First-principles data

With PET-OMat-S (machine-learned potential), we obtain for TiTa<sub>2</sub>IrCo<sub>8</sub> (No. 8) (ε<sub>biax</sub> = -1% in the (001) plane) an E<sub>strain</sub> of 3.814 meV atom⁻¹ and a mean in-plane normal stress in the tension-positive convention of -5.189 GPa.